Simulation summary

When O 1s core electrons in N1 O3 Ti4 (Pm-3m) (reference: IrO2, in space group 136) is calculated with DFT (r2SCAN), the core-level binding energy referenced to the Fermi level is 532.20 eV, the core-electron binding energy shift (ΔCEBE) is 2.20 eV, the initial-state contribution to the core-level shift is 1.76 eV and the core-hole screening contribution to the binding energy shift is 0.44 eV.
When Co1 Ge1 Na2 O4 (Pc) is calculated with hybrid DFT (HSE06), the optical dielectric constant is 2.81, the refraction index is 1.68, the linear birefringence is 0.024, the reflectance R (hν < Eg) is 0.064 and the electronic polarizability αe is 9.61 Å³ per formula unit.
When BaAu2O4 (I41/a) is calculated with hybrid DFT (HSE06), the optical dielectric constant is 5.28, the refraction index is 2.30, the linear birefringence is 0.318, the reflectance R (hν < Eg) is 0.155 and the electronic polarizability αe is 15.1 Å³ per formula unit.
We ran r²SCAN + SOC on electrons in KYGeS4 (P21) and found that its thermopower at 600 K for a doping level of 1e+18 cm⁻³ is -694 uV/K, its thermopower at 600 K for a doping level of 1e+19 cm⁻³ is -495 uV/K, its thermopower at 600 K for a doping level of 1e+20 cm⁻³ is -298 uV/K and its thermopower at 600 K for a doping level of 1e+21 cm⁻³ is -102 uV/K.